Calculated properties

FePt2 [Cmcm]; r2SCAN; worst-axis ρ$_{0λ}$: 18.4 ×10⁻¹⁶ Ω m²; spin polarisation of the current: 45 %
Al$_2$PbCl$_8$ [C2/c]; r²SCAN+rVV10; main component V$_{zz}$ of the EFG tensor at Pb: -9.21 ×10²¹ V/m²; Pb quadrupolar asymmetry parameter η$_Q$: 0.93; main component V$_{zz}$ of the EFG tensor at Al: -1.88 ×10²¹ V/m²; Al quadrupolar asymmetry parameter η$_Q$: 0.53; Al quadrupolar coupling constant C$_Q$ (absolute value): 6.65 MHz; highest Al NQR frequency: 1.90 MHz
Ag$_2$TlRbCl$_6$ [R3]; r²SCAN+rVV10 shifted to the HSE06 gap; long-wavelength index of refraction: 1.98; high-frequency relative permittivity: 3.91; refractive index at a wavelength of 589 nm: 2.19; long-wavelength Δn: 0.003; 589 nm birefringence: 0.005; direct optical absorption onset E$_{onset}$ at 1 μm⁻¹: 2.04 eV
Np$_2$CsO$_7$ [P2/m]; r2SCAN; abs(m$_{spin}$) on Np (SOC): 0.38 Bohr magnetons
Zr2FeNiSb2 [R3m]; r2SCAN; nearest-neighbour bond length d(Zr–Fe): 2.52 Å; nearest-neighbour bond length d(Fe–Sb): 2.61 Å; nearest-neighbour bond length d(Ni–Sb): 2.65 Å
orthorhombic barium plumbate; r2SCAN; main component V$_{zz}$ of the EFG tensor at Ba: -5.16 ×10²¹ V/m²; Ba quadrupolar asymmetry parameter η$_Q$: 0.64; Ba quadrupolar coupling constant C$_Q$ (absolute value): 29.4 MHz; highest Ba NQR frequency: 15.7 MHz; main component V$_{zz}$ of the EFG tensor at Pb: -1.74 ×10²¹ V/m²; Pb quadrupolar asymmetry parameter η$_Q$: 0.98
MoSb2S [C2/m]; r2SCAN; mean Bader atomic volume of molybdenum: 14.3 Å3; mean Bader atomic volume of antimony: 30.0 Å3; mean Bader atomic volume of sulfur: 23.3 Å3
Sc$_2$BaS$_3$ [P-3m1]; r2SCAN; shear modulus G: 46.0 GPa; Young's modulus: 116 GPa; Poisson's ratio σ: 0.26; ρ: 4.17 g cm⁻³; modulus of hydrostatic compression: 79.1 GPa; elastic anisotropy index Aᵁ: 1.1
Al$_{16}$Pt$_7$Hf$_6$ [Fm-3m]; r2SCAN; g(E$_F$): 0.28 per eV per atom
Ni$_2$Sr$_2$As$_2$N [C2/m]; r2SCAN; C$_{46}$: 5.6 GPa
GaAgY [Imm2]; r2SCAN; L* value: 77; a*: 1; b* value: 10; C*$_{ab}$: 10
InTi$_2$ScN [P4/mmm]; r2SCAN (remark: metallic, and in good metals electrons carry most of the heat); ratio of bulk to shear moduli (K/G): 1.78; speed of longitudinal sound waves: 6.46 km s⁻¹; S-wave velocity V$_S$: 3.66 km s⁻¹; mean acoustic wave velocity: 4.07 km s⁻¹; Θ$_D$: 484 K; minimal lattice thermal conductivity (k$_{min}$): 1.2 W/m·K